Compound, Space group, Method, Result
LiNiInF6, No. 150, r²SCAN+U, enthalpy of formation -2.7 eV per atom
Ni3In2, No. 194, r2SCAN, enthalpy of formation -0.2 eV per atom
Nb2VAl, No. 131, r2SCAN, enthalpy of formation -0.2 eV per atom
Cs2TeF6, P3m1, r2SCAN, volume per atom 20 Å^3/atom